Computed values

Compound  Space group  System  Theory  Remark  Result
Ti2AlC  P6_3/mmc  argon at an interstitial site (Ar_i), favoured position for Ar, neighbours 2 Ti and 3 Al, strong Al relaxation off the ideal lattice, isolated Ar atom as reference  r2SCAN meta-GGA  not checked against measurements  E_sol (no ZPE) 5.82 eV; solution energy E_sol including zero-point energy 5.86 eV
Ru2Al3  I4/mmm  one Br atom captured by the Al monovacancy, most favorable of the nonequivalent Al sites, Br surrounded by 5 Ru and 5 Al, counting the cost of creating the vacancy, Br supplied by HBr with H2 evolution, Al chemical potential from its elemental phase  r2SCAN meta-GGA  not checked against measurements  E_sol (no ZPE) 4.06 eV; solution energy E_sol including zero-point energy 4.07 eV
an extra Nb atom in amorphous Ru50Zr50  -  relaxed from the largest voids, mean over sites  RPBE on r2SCAN geometries  not checked against measurements; a learned potential made the glass  heat of solution relative to bulk Nb 0.57 eV
amorphous SiO_x network with stoichiometry x = 1.5 (represented by Si44O66)  -  one N2 molecule, lowest-energy site in one cell, centered 3 Å from the nearest atom of the pristine glass, shortest contact N–O 2.96 Å  r2SCAN+rVV10  not checked against measurements; the glass is a bond-switching model; a lower site may be missing  gas insertion energy E_ins (w.r.t. the free gas, negative for binding) -0.31 eV; ΔZPE of dissolution 0.03 eV
NbB2  P6/mmm  Na on Nb's site  PBEsol on r2SCAN geometries  not checked against measurements  defect formation energy of dissolved Na, chemical potentials fixed by bulk Na and bulk Nb 2.14 eV
an extra Co atom in amorphous As2Se3  -  charge +2, Fermi level at mid-gap, mean over cells' lowest sites  r2SCAN+rVV10 on r2SCAN geometries  not checked against measurements; a learned potential made the glass; the guest binds to a flaw of the glass in some cells  heat of solution relative to bulk Co 0.74 eV; solution energy relative to an isolated Co atom -4.15 eV
V2AlC  P6_3/mmc  substitutional indium impurity at the carbon site (In_C)  PBEsol on r2SCAN geometries  not checked against measurements  dissolution energy of In with bulk In and diamond as reference states 8.96 eV
Ni2Si  Pnma  iridium at an interstitial site (Ir_i)  r2SCAN meta-GGA  not checked against measurements; the whole cell distorts, so it may depend on the cell's size; it pushes an atom of Ni off its site  dissolution energy of Ir, referenced to bulk Ir 3.01 eV
Pt atom dissolved interstitially in amorphous Si2N2O  -  charge q = +1, EF − E_VBM = Eg/2, mean of the per-cell minimum-energy sites  DD-PBE0 on r2SCAN geometries  not checked against measurements; a learned potential made the glass; the guest binds to a flaw of the glass in some cells  solution energy relative to an isolated Pt atom -1.97 eV
Mo2C  Pbcn  Sb on Mo's site  RPBE on r2SCAN geometries  not checked against measurements  defect formation energy of dissolved Sb, chemical potentials fixed by bulk Sb and bulk Mo 4.00 eV
ZrN  Fm-3m  substitutional magnesium impurity at the zirconium site (Mg_Zr), chemical potentials bounded by the elemental phases or spontaneous vacancy formation, competing compounds not considered  RPBE on r2SCAN geometries  not checked against measurements  heat of solution of bulk magnesium at the Zr-rich limit 0.79 eV; heat of solution of bulk magnesium at the N-rich limit -1.18 eV
HfC  Fm-3m  substitutional tungsten impurity at the hafnium site (W_Hf), chemical potentials bounded by the elemental phases or spontaneous vacancy formation, competing compounds not considered  PBEsol on r2SCAN geometries  not checked against measurements  heat of solution of bulk tungsten at the Hf-rich limit 0.95 eV; heat of solution of bulk tungsten at the C-rich limit -0.27 eV
an extra Re atom in amorphous TaB2  -  relaxed from the largest voids, mean over sites  PBEsol on r2SCAN geometries  not checked against measurements; a learned potential made the glass; the glass settled further at some sites  heat of solution relative to bulk Re 0.02 eV
TiSi2  Fddd  substitutional vanadium impurity at the silicon site, chemical potentials bounded by the elemental phases or spontaneous vacancy formation, competing compounds not considered  r2SCAN meta-GGA  not checked against measurements  heat of solution of bulk vanadium at the Ti-rich limit 0.37 eV; heat of solution of bulk vanadium at the Si-rich limit 1.16 eV
ZrSi2  Cmcm  substitutional scandium impurity at the silicon site (Sc_Si), most favorable crystallographically distinct site  optB86b-vdW on r2SCAN geometries  not checked against measurements  defect formation energy of dissolved Sc, chemical potentials fixed by bulk Sc and bulk Si 0.71 eV
Ni3Si  Pm-3m  Pt on Si's site, rich limits set by the pure elements or spontaneous vacancies, ignoring other compounds  RPBE on r2SCAN geometries  not checked against measurements  heat of solution of bulk platinum at the Ni-rich limit 0.69 eV; heat of solution of bulk platinum at the Si-rich limit 2.39 eV